DFT results

## 2H-WSe2, Mo atom occupying a W lattice site next to a P atom occupying a Se lattice site, 2H polytype, at the measured lattice, charge -1, Cs symmetry, local vibrational mode: the 2nd highest of 4
r²SCAN results
harm. freq.: 345 1/cm

## (10-10) facet of LaCl3, ligand transfer Cl* + Hacac → acac* + HCl, which hands acac to a top La atom (originally bonded to 8 Cl), 1.96 nm² cell
ωB97M-V//r2SCAN+rVV10 results
remark: r2SCAN+rVV10 missed its lab check on barriers; a lower path may exist
Ea from the adsorbed state: 0.98 eV
ΔETS (relative to the separated reactants): -0.50 eV
reverse barrier from the adsorbed products: 0.06 eV
overall energy barrier, desorption included (largest energy rise from any state to any later state): 1.19 eV

## Si on S's site in free-standing monolayer 1T-ZrS2
rev-vdW-DF2 results
remark: depends on the cell's size; such values missed their lab check
(+1/0) CTL above the VBM: 0.96 eV
(+1/0) CTL below the CBM: 0.17 eV
defect level ε(+1/0) with respect to the vacuum level: -5.63 eV

## a-In–Ga–Zn–O with cation ratio In:Ga:Zn = 5:1:3, In atom (bonded to 6 O; 2.06 Å from the defect) at an O vacancy (charge +2; the missing O was bonded to 2 In and 2 Zn; nearest metals In at 2.1 Å, Zn at 2.2 Å, In at 2.6 Å, Zn at 2.8 Å and In at 3.4 Å)
r²SCAN results
remark: such values missed their lab check, which had only other elements; a learned potential made the glass
indium-115 quadrupolar coupling C_Q: -81 MHz
electric field gradient asymmetry parameter: 0.73

## amorphous GaZnO_x (Ga/Zn = 2/1), O atom (bonded to 2 Ga and 2 Zn; 3.68 Å from the defect) at an O vacancy with one H 2.5 Å away (charge -1; as H on metal; the missing O was bonded to 2 Ga and 2 Zn; the metals nearest to the vacant site are Zn at 1.6 Å, Ga at 2.1 Å, Ga at 2.2 Å, Zn at 2.4 Å and Ga at 3.6 Å)
r²SCAN results
remark: such values missed their lab check; a learned potential made the glass; metals trap two of the electrons
¹⁷O C_Q: -2.02 MHz
electric field gradient asymmetry parameter: 0.63

## 4H-SiC (space group P63mc), P on Si's site next to interstitial C, in its lowest form at each charge
HSE06 results
remark: not checked against measurements
lowest diagonal component of the elastic dipole tensor in its principal axes, for charge state -1 and a Fermi level at the valence band edge (positive if it swells the crystal): 1.4 eV
P2 (principal elastic dipole components ordered P1 ≤ P2 ≤ P3, positive = expansive), q = -1, EF = E_VBM: 6.2 eV
largest principal value of the elastic dipole tensor in charge state -1 with the Fermi level at the VBM (positive for lattice expansion): 36.3 eV

## wurtzite Al0.67Sc0.33N(0001) capacitor with short-circuited Pt(111) electrodes, 8 cation planes thick, ordered alloy with zigzag chains of the rarer cation, fcc Pt strained to fit the film, abrupt single-domain model, polarized from bottom to top, with one N vacancy in the outermost layer at the top interface, one per 55 Å², neutral cell
r2SCAN+rVV10 results
remark: not checked against measurements
VFE (uncorrected, relative to N2 at 0 K): 2.13 eV
defect-induced Bader electron gain of the bottom electrode's own atoms: 0.08
Bader electron transfer ΔN (defect → top-electrode atoms): 1.48

## gaseous Ru(acac)2(cod), name: bis(acetylacetonato)(1,5-cyclooctadiene)ruthenium
PBE0-D3(BJ)//ωB97X-D3(BJ) results
remark: not checked against measurements
ionisation energy (vertical): 6.60 eV
adiabatic ionization potential: 6.27 eV
adiabatic electron affinity: 0.80 eV
anion vertical detachment energy: 2.23 eV

## MoC (space group P-6m2, #187), vacancy-mediated migration of Ag, on Mo's site, paired with a vacancy of Mo
r²SCAN results
remark: this method missed its lab check
Ea for diffusion at constant cv: 2.43 eV

## cubic Y2O3, Hf atom occupying an Y lattice site, on the Y site with 6 O neighbours at a mean 2.28 Å, net spin 0 μB at charge +1 and 1 μB at charge 0, in a metastable form at charge +1
HISS results
remark: such values missed their lab check
vertical photoionisation energy for electron release from charge state 0: 1.97 eV

## Ba-doped polar orthorhombic Hf0.5Zr0.5O2 (Pca2₁) with Ba on 3.12% of cation sites and charge-compensating vacancies on 1.56% of O sites, (111) film at +3% biaxial strain, one quasi-random Zr16Hf15BaO63 cell, uniform polarization reversal with the polar and spacer layers swapping roles
r2SCAN+rVV10 results
remark: not checked against measurements
energy barrier for polarization reversal: 53.2 meV per formula unit
energy of the switched state referenced to the as-built state, dopants staying on the same sites: 11.6 meV per formula unit
spontaneous polarization Ps (half the switched charge along c): 40.7 μC cm⁻²
spontaneous polarization in the film thickness direction: 22.9 μC cm⁻²

## amorphous In-Ga-Zn oxide (In:Ga:Zn = 1:4:1), Ga atom (bonded to 4 O; 3.34 Å from the defect) at an O vacancy with one H 2.6 Å away (charge -1; as H on metal; the missing O was bonded to 1 In and 2 Ga; the metals nearest to the vacant site are Ga at 1.4 Å, In at 1.9 Å, Ga at 2.1 Å, Zn at 3.1 Å and Ga at 3.4 Å)
LAK on r2SCAN geometries results
remark: such values missed their lab check; a learned potential made the glass; metals trap two of the electrons, and in HSE06 such forms are almost never as stable as charge +1
⁷¹Ga quadrupolar coupling constant C_Q: -15.9 MHz

## a-In–Ga–Zn–O with cation ratio In:Ga:Zn = 4:1:1, In atom (bonded to 6 O; 3.94 Å from the defect) at interstitial H (charge -1; as H on metal; nearest metals Ga at 1.6 Å, In at 2.8 Å, In at 3.1 Å, In at 3.3 Å and Ga at 3.3 Å)
r²SCAN results
remark: such values missed their lab check, which had only other elements; a learned potential made the glass; usually not the lowest form at this charge
indium-115 quadrupolar coupling C_Q: -161 MHz
electric field gradient asymmetry parameter: 0.88

## reaction MoH2(EtCp)2* + H* → MoH2(EtCp)* + EtCpH* on Mo(110) precovered with 9.1 H per nm², 1.75 nm² cell, EtCpH: 1-ethylcyclopentadiene
harmonic transition-state theory on RPBE//rev-vdW-DF2 results
remark: an adsorbate's ring lies on the surface, and has nearly left its metal; the barrier may be too low, as DFT didn't follow the whole path; DFT didn't follow the whole path; may be too fast, as any rise to the separated fragments isn't counted
log₁₀(k1/s⁻¹), forward step, per site with θ = 1 for each adsorbed reactant, T = 200 °C: -19.3
log₁₀(k1/s⁻¹), forward step, per site with θ = 1 for each adsorbed reactant, T = 300 °C: -13.8
log₁₀(k1/s⁻¹), forward step, per site with θ = 1 for each adsorbed reactant, T = 400 °C: -9.9

## amorphous In-Ga-Zn oxide (In:Ga:Zn = 2:1:3), Zn atom (bonded to 4 O; 3.38 Å from the defect) at an O vacancy (charge 0; the missing O was bonded to 1 Ga and 3 Zn; nearest metals Ga at 1.6 Å, Zn at 1.7 Å, Zn at 1.9 Å, Zn at 2.4 Å and Zn at 3.4 Å)
r²SCAN results
remark: not checked against measurements; a learned potential made the glass; with the core hole its sign may differ
initial-state chemical shift of the Zn 1s binding energy from its mean in the defect-free film: -0.29 eV
initial-state Zn 1s core-level shift (CLS) from the same atom's binding energy in the pristine structure: -0.06 eV

## ordered Hf0.5Zr0.5O2 (space group Pc, #7), Sc atom occupying a Hf lattice site next to interstitial H, polar orthorhombic phase, Hf and Zr in alternate (001) planes, charge +1, spin 1/2, about C1 symmetry, nucleus: H with 1 O at 0.98 Å, 1 Sc at 2.28 Å and 1 Zr at 2.49 Å, part of the defect, 3.14 Å from the atom with the most spin
HSE06 results
smallest-magnitude principal value of the ¹H hyperfine tensor: -1.74 MHz
¹H hyperfine parameter A2 (principal values ordered by magnitude): -2.70 MHz
largest-magnitude eigenvalue of A(¹H): 3.70 MHz

## the reaction Ir(acac)(CO)2* + O* → Ir(acac)(CO)* + CO2* on Ir(100), acac: acetylacetonate
harmonic transition-state theory on RPBE//rev-vdW-DF2 results
remark: only an estimate, as no saddle converged
log₁₀(k1/s⁻¹), forward step, per site with θ = 1 for each adsorbed reactant, T = 200 °C: -0.9
log₁₀(k1/s⁻¹), forward step, per site with θ = 1 for each adsorbed reactant, T = 300 °C: 1.4
log₁₀(k1/s⁻¹), forward step, per site with θ = 1 for each adsorbed reactant, T = 400 °C: 3.0
common logarithm of the rate constant of the back reaction in s⁻¹ per site, at 300 °C and unit coverages: 6.4

## the gas-phase ligand exchange TaH2F3 + SiH4 → TaH3F2 + SiH3F
ωB97M-V//ωB97X-D3(BJ) results
remark: not checked against measurements
reaction enthalpy ΔHr (298 K): 43.9 kJ mol⁻¹
free enthalpy of reaction ΔrG at 100 °C and 1 bar: 38.3 kJ mol⁻¹
free enthalpy of reaction ΔrG at 200 °C and 1 bar: 36.7 kJ mol⁻¹
free enthalpy of reaction ΔrG at 300 °C and 1 bar: 35.2 kJ mol⁻¹
free enthalpy of reaction ΔrG at 400 °C and 1 bar: 33.6 kJ mol⁻¹

## GaN(0001) surface precovered with 3/4 ML OH and 1/4 ML H2O atop Ga, with 7.6 HF per nm² then adsorbed, 1.05 nm² cell
rev-vdW-DF2//r2SCAN+rVV10 results
remark: a rebuilt layer, which a real surface needn't reach; the polar slab has an unscreened field; the starting surface has a lower form
change in vacuum level on surface modification, aligned to the potential in the slab interior: 0.69 eV

## bare Ge(100), with buckled dimers (p(2×2)), O atom (in MoO2; bonded to Mo, and to Ge of the surface) of the adsorbed product of the step MoO2Cl* → MoO2* + Cl* (earlier: MoO2Cl2 dissociates at its bond to Cl), coverage 0.78 per nm²
HSE06 ΔSCF on r2SCAN+rVV10 geometries results
remark: its lab check passed, but had no case like this; the product may have lower forms
binding energy Eb of the oxygen 1s level with respect to the vacuum level of the surface without adsorbates (calibrated to one measured line): 534.62 eV

## Co(CH2CHCH2)(CO)3(ad) → Co(CH2CHCH)(CO)3(ad) + H(ad) on Co/Si-terminated CoSi(100) precovered with 5.1 × 10¹⁴ I atoms/cm², 1.56 nm² cell
r2SCAN+rVV10//rev-vdW-DF2 results
remark: the same calculation in rev-vdW-DF2 missed its lab check on clean surfaces' barriers; the slab's lower magnetic state isn't used
activation energy from the adsorbed reactant: 1.73 eV
transition-state energy relative to the gas-phase reactant: 1.28 eV

## reaction SiH2Cl2* → SiHCl2* + H* on Ru/Si-terminated CsCl-type RuSi(110) with 3.1 PF3 per nm² preadsorbed, 0.97 nm² cell
rev-vdW-DF2 results
remark: not checked against measurements; it may split as it lands
reaction energy at infinite separation of the adsorbed species: -0.22 eV

## a-In–Ga–Zn–O with cation ratio In:Ga:Zn = 3:1:1, O atom (bonded to 2 In and 3 Zn; to 2 In and 2 Zn without the defect; 3.58 Å from the defect) at interstitial H (charge -1; as H on metal; nearest metals Zn at 1.7 Å, In at 1.8 Å, Zn at 2.8 Å, Ga at 3.1 Å and In at 3.2 Å)
LAK on r2SCAN geometries results
remark: such values missed their lab check; a learned potential made the glass; usually not the lowest form at this charge
¹⁷O C_Q: 2.61 MHz

## zinc-blende ZnTe, Br atom occupying a Te lattice site, with the pure elements as reservoirs
r2SCAN+rVV10 with HSE06 band edges results
remark: not checked against measurements
defect formation enthalpy with the Fermi energy at midgap: 0.37 eV
energetically most favorable charge state, Fermi level halfway between VBM and CBM: 1 e